the gas-phase ion-pair formation e⁻ + C2H3Cl → CH2CCl⁺ + H⁻ + e⁻, parent molecule: chloroethylene by B2GP-PLYP-D3(BJ)//ωB97X-D3(BJ) (remark: not checked against measurements) => thermodynamic energy threshold E$_{thr}$ at 0 K 12.15 eV
the gas-phase ion-pair formation e⁻ + HfCl3(NHMe) → HfCl3⁻ + NHMe⁺ (rearranged) + e⁻ by ωB97M-V//ωB97X-D3(BJ) (remark: not checked against measurements) => thermodynamic energy threshold E$_{thr}$ at 0 K 9.02 eV
reaction MoBr(CO)$_{2}$(g) + e⁻ → MoBr(CO)⁻(g) + CO(g) by CCSD(T)//ωB97X-D3(BJ) (remark: not checked against measurements; a ground state's spin is unsure) => thermodynamic energy threshold E$_{thr}$ at 0 K -0.34 eV
Mo(CO)5⁻ formation through loss of neutral H2O in DEA to gaseous Mo(CO)5(OH2) by r2SCAN-D4//ωB97X-D3(BJ) (remark: not checked against measurements) => thermodynamic energy threshold E$_{thr}$ at 0 K -1.32 eV
ionizing collision of an electron with a free GeOBr$_{2}$ molecule producing GeOBr + Br⁺ + 2e by PBE0-D3(BJ)//ωB97X-D3(BJ) (remark: not checked against measurements) => thermodynamic energy threshold E$_{thr}$ at 0 K 14.46 eV
dissociative electron attachment to gas-phase YF$_{3}$ yielding F⁻ and YF$_{2}$ by ωB97M-V//ωB97X-D3(BJ) (remark: not checked against measurements) => thermodynamic energy threshold E$_{thr}$ at 0 K 3.38 eV
reaction RuHF(g) + e⁻ → RuF⁺(g) + H(g) + 2e⁻ by CCSD(T)//ωB97X-D3(BJ) (remark: not checked against measurements; a ground state's spin is unsure) => thermodynamic energy threshold E$_{thr}$ at 0 K 11.00 eV
gas-phase dissociative electron attachment e⁻ + Ti(NH2)(NMe2) → Ti(NMe2) + NH2⁻ by r2SCAN-D4//ωB97X-D3(BJ) (remark: not checked against measurements; a structure keeps a stray imaginary mode; a ground state's spin is unsure) => thermodynamic energy threshold E$_{thr}$ at 0 K 3.48 eV
gas-phase ion-pair formation e⁻ + C2F5CH=CH2 → CF3CF2CHCH⁺ (rearranged) + H⁻ + e⁻, parent molecule: 3,3,4,4,4-pentafluoro-1-butene by r2SCAN-D4//ωB97X-D3(BJ) (remark: not checked against measurements) => thermodynamic energy threshold E$_{thr}$ at 0 K 12.33 eV
dissociative electron attachment to gas-phase GaH(OH) yielding H⁻ and Ga(OH) by PBE0-D3(BJ)//ωB97X-D3(BJ) (remark: not checked against measurements) => thermodynamic energy threshold E$_{thr}$ at 0 K 0.47 eV
the gas-phase dissociative electron attachment e⁻ + Ga(C5Me5)Me → Ga(C5Me5) + CH3⁻ by B2GP-PLYP-D3(BJ)//ωB97X-D3(BJ) (remark: not checked against measurements) => thermodynamic energy threshold E$_{thr}$ at 0 K 0.37 eV
gas-phase dissociative ionization e⁻ + SnH2Et → SnH2 + C2H5⁺ + 2 e⁻ by r2SCAN-D4//ωB97X-D3(BJ) (remark: not checked against measurements) => thermodynamic energy threshold E$_{thr}$ at 0 K 9.79 eV